K2Sn2O5 (space group C2/m); HSE; computed band gap 2.9 eV
Ga3B3As4Bi2 (space group P3m1); HSE; computed band gap 0.0 eV
VNO2F6 (space group C2/m, No. 12); rev-vdW-DF2; computed band gap 3.1 eV
Cu2CaGeTe4 (space group C2, No. 5); GAM (remark: doubtful: the gap is so narrow that the bands may be crossed or inverted); computed band gap 0.1 eV
H6InGaN2F6 (space group Cm); GGA-PBEsol; computed band gap 4.8 eV
Ba2HfTaO6 (space group P4/mmm, No. 123), +2% (110) biaxial strain; HSE; computed band gap 0.0 eV
KLuO2 (space group P6_3/mmc, No. 194); HSE; computed band gap 5.3 eV
C4H6N4O3S2 (space group P-1, No. 2), -0.5% (100) biaxial strain; DD-r²SCANH; computed band gap 6.1 eV